HSE06 ΔSCF on r2SCAN geometries run on InGaZnO4 in a low-density amorphous state at 5.24 g/cm³, Zn atom (neighbours O at 1.91, 1.96, 2.01 and 2.08 Å; nearest metal Zn at 3.11 Å), defect-free, quenched sample 4 (remark: not checked against measurements; a learned potential made the glass) finished: Zn 2p core-level shift (CLS) from the mean Zn binding energy in the pristine film = -0.49 eV